DFT results

Calculations on hexagonal InFeO₃ (at 6 GPa) with HSE06 (remark: not the ground state) yield a magnetic moment of 1.00 μB per atom.
With HSE06, we obtain for orthorhombic Ta₂FeCoPd₄ [Cmmm] a magnetic moment of 0.57 μB per atom.
With r²SCAN, we obtain for monoclinic CdHgVO₄ [Cm] a magnetic moment of 0.14 μB per atom.
Calculations on InNi2Sn [P4/mmm] (on the lattice of PdNi2Sn) with LDA yield a magnetic moment of 0.00 μB per atom.
With optB88-vdW+U+SOC, we obtain for MnSe [Cmc21] a magnetic moment of 0.00 μB per atom.
With HSE06, we obtain for rhombohedral nickel trifluoride [R3̄c] a magnetic moment of 0.25 μB per atom.
With MS2, we obtain for KRuF6 [R-3] a magnetic moment of 0.38 μB per atom.
With r²SCAN, we obtain for rhombohedral Mg₂Co₃Ga [R3̄m] a magnetic moment of 0.70 μB per atom.
With GGA-PBEsol, we obtain for cubic RhRu [Pm3̄m] a magnetic moment of 0.24 μB per atom.
Calculations on Pt2CoAl [P4/mmm] with r²SCAN yield a magnetic moment of 0.52 μB per atom.
With LDA, we obtain for cubic Cs₂KMoBr₆ [Fm3̄m] a magnetic moment of 0.30 μB per atom.
With r²SCAN, we obtain for TaNi [P4/mmm] (on the lattice of TaPd) a magnetic moment of 0.16 μB per atom.
With mTASK, we obtain for tetragonal Fe₂CoPtNi₂ [P4mm] (-1.6% biaxial strain in the (110) plane) a magnetic moment of 1.70 μB per atom.
Calculations on triclinic Cs₃CuF₆ [P1̄] (at 4 GPa) with LDA+U yield a magnetic moment of 0.20 μB per atom.
Calculations on cubic IrCoCuAl [F4̄3m] with HISS yield a magnetic moment of 0.40 μB per atom.
Calculations on tetragonal BaFe₂Se₄ [I4/m] with HSE06 (remark: not the ground state) yield a magnetic moment of 0.86 μB per atom.
Calculations on NbFe2Ni [P4/mmm] (at 2.5 GPa) with PBEsol+SOC yield a magnetic moment of 0.66 μB per atom.
With optB86b-vdW, we obtain for rhombohedral RbCeS₂ [R3̄m] a magnetic moment of 0.25 μB per atom.
Calculations on Ti3Pd2Zn [P4mm] with PBEsol+SOC yield a magnetic moment of 0.11 μB per atom.
Calculations on Nd2Ni2GeSi [P-6m2] with r²SCAN+SOC yield a magnetic moment of 1.20 μB per atom.
Calculations on cubic VCo [Pm3̄m] with SCAN yield a magnetic moment of 0.99 μB per atom.
Calculations on orthorhombic ordered CuSn₀.₅Ge₀.₅O₃ [Pmm2] with r²SCAN+D3(BJ) (remark: not the ground state) yield a magnetic moment of 0.20 μB per atom.
With GGA-PBEsol, we obtain for InMnGaF6 [P312] (+1.5% biaxial strain in the (0001) plane) a magnetic moment of 0.56 μB per atom.
With HSE06, we obtain for Mg2Mn2SiGe [Imma] (remark: not the ground state) a magnetic moment of 1.37 μB per atom.
With GGA-PBEsol, we obtain for orthorhombic Pt₂Rh₃Au₄ [Fmm2] a magnetic moment of 0.22 μB per atom.
With rVV10, we obtain for rhombohedral Na₂MoBr₆ [R3̄] (-3% uniaxial strain along [11-20]) a magnetic moment of 0.22 μB per atom.
Calculations on cubic manganese hexafluorotitanate [Fm3̄m] with GGA-PBEsol yield a magnetic moment of 0.62 μB per atom.
Calculations on trigonal GeRu₂O₆ [P3̄1m] with HSEsol yield a magnetic moment of 0.44 μB per atom.
Calculations on cubic CoMg [Pm3̄m] with HSE06 yield a magnetic moment of 0.94 μB per atom.
Calculations on Fe4Al3 [I4/mmm] (+1.5% uniaxial strain along [001]) with LDA yield a magnetic moment of 1.09 μB per atom.
With HSE06, we obtain for rhombohedral ZnRhF₆ [R3̄] (+0.8% biaxial strain in the (0001) plane) a magnetic moment of 0.12 μB per atom.
Experiment gives unstrained Ni0.75Au0.25 (alloy, Fm-3m) a saturation moment per atom of 0.32 μB (quenched solid solution, from saturation magnetisation extrapolated to 0 K). Calculations on L12-ordered AuNi₃ (on the lattice of AuCu3) with r²SCAN yield a magnetic moment of 0.55 μB per atom.